[DFT-HSE06] Ag4In5 (C2/m, #12), (100) surface, 10.0 Å thick: computed band gap = 0.0 eV
[DFT-PBEsol] Ag3NbSe2Te2 (Cmm2), Pb substituting for Ag (site 2 of 2), 1 in 12 (remark: doubtful: the moment doesn't fit the electron count, so bands are partly filled on this k-mesh): net spin moment of the cell = 0.539 μB, largest spin moment on one atom = 0.080 μB
[DFT-HSE06] Sc2CoSiGe (C2/m, #12), Zr-for-Sc substitution (ZrSc) (6-fold site), 1 of 12 replaced: density of states within about 0.4 eV of the Fermi level = 0.411 states/eV per atom
[DFT-r2SCAN] Rh2NiGe (Fm-3m): volume = 13 Å³/atom
[rMS-RPBEl] MnNiSn (P6_3/mmc, #194), (11-20) surface, 8.6 Å thick: net magnetic moment = 1.4 μB/atom
[MGGAC] Zr3Ti3GeSi2 (P-62m, #189), (10-10) surface, 18.2 Å thick: density of states within about 0.2 eV of the Fermi level = 0.737 states/eV per atom
[DFT-PBEsol] Zr3Ru4Ga (R-3m, #166), In-for-Ga substitution (InGa), 1 of 4 replaced: density of states within about 0.4 eV of the Fermi level = 0.405 states/eV per atom
[DFT (LDA)] GaAl3N2P2 (Cm, #8), (010) surface, 8.6 Å thick: ionization energy = 5.1 eV
[DFT-r2SCAN] Ca2Mg3Ag (P63/mmc), (10-10) surface, 10.5 Å film: work function = 3.1 eV
[SevenNet-l3i5 (machine-learned potential)] Sr6Sn2O (P-3m1, #164): shear modulus (Hill average) = 5.88 GPa, Young's modulus (Hill average) = 16.28 GPa, elastic constant C11 = 40.26 GPa, elastic constant C12 = 14.48 GPa, elastic constant C13 = 14.84 GPa, elastic constant C33 = 41.13 GPa
[BLYP] Ca2Ag3AuGe2S8 (P2, #3) (remark: doubtful: it includes the strain energy of another functional's geometry): energy of mixing from CaAg2GeS4 and CaAu2GeS4 in the I222 structure = 8.303 meV/atom
[r²SCAN+SOC] MgScZnIn (F-43m, #216), (110) surface, 16.8 Å thick (remark: doubtful: it includes the strain energy of another functional's geometry): surface energy = 0.9 J/m2
[DFT (LDA)] ZrZn3 (P63/mmc), Nb substituting for Zr, 1 in 6: density of states within about 0.4 eV of the Fermi level = 0.406 states/eV per atom
[DFT-PBEsol] Rb2Be8AsP5 (P2/m): volume = 16 Å³/atom
[HISS] Ba2ZnNAs (P2_1/m, #11): computed smallest direct gap = 1.739 eV
[DFT-HSE06] AuIn, (001) thin film, ca. 13 Å thick (remark: doubtful): density of states within about 0.2 eV of the Fermi level = 0.317 states/eV per atom
[DFT-r2SCAN] antimony telluride (Sb2Te3) (Fdd2, #43), Pb-for-Sb substitution (PbSb), 1 of 12 replaced (remark: doubtful: the cells may differ in a second way, such as a distortion that only some of them made, so their differences needn't come from the stated change): lattice constant a = 13.33 Å, lattice constant b = 14.15 Å, lattice constant c = 7.617 Å, mean distance from the doped site to its 6 nearest neighbours = 3.258 Å, change in volume per atom = 0.410 %
[DFT-r2SCAN] RuPdGa2, (110) thin film, ca. 9 Å thick: density of states within about 0.2 eV of the Fermi level = 0.433 states/eV per atom
[DFT-PBEsol] SrCo2Ga5 (Immm, #71): bulk modulus = 74 GPa
[DFT-HSE06] FrRb2Ag3Sb2 (R-3m), neutral Rb-on-Ag antisite, 32-atom cell (remark: doubtful: the cell, or its vacuum, may be too small for this result): computed widest gap near the Fermi level = 0.665 eV, computed gap between filled and empty levels = 0.665 eV
[r²SCAN+SOC] 1T-titanium ditelluride (P-3m1, #164): density of states within about 0.4 eV of the Fermi level = 0.474 states/eV per atom
[DFT-PBEsol] Pd3Au4Cu (C2/m), (010) surface, 4.0 Å film: surface energy = 1.6 J/m2
[DFT-HSE06] hexalithium uranate (Li6UO6) (R-3m, #166), (10-11) surface, 5.2 Å thick: surface energy = 0.5 J/m2
[DFT-r2SCAN] Cu2InGaTe4 (I-42m, #121), Ge-for-Ga substitution (GeGa), 1 of 4 replaced: substitution energy = 1.4 eV